1. vacancy-compensated Tm-doped Pca2₁ ZrO2, Tm on 18.8% of cation sites and vacancies on 4.69% of O sites, stress-free, one quasi-random Zr26Tm6O61 cell, uniform polarization reversal through the tetragonal structure: HSE06 on r2SCAN+rVV10 geometries (remark: not checked against measurements; the polar phase is strongly distorted; the reversed state isn't stable) barrier to reach the tetragonal phase 2.6 meV per formula unit
2. vacancy-compensated La-doped Pca2₁ Hf0.25Zr0.75O2, La on 12.5% of cation sites and vacancies on 3.12% of O sites, stress-free, one quasi-random Zr21Hf7La4O62 cell, uniform polarization reversal through the tetragonal structure: HSE06 on r2SCAN+rVV10 geometries (remark: not checked against measurements; the polar phase is strongly distorted; the tetragonal structure is distorted; the reversed state isn't stable) barrier to reach the tetragonal phase 10.0 meV per formula unit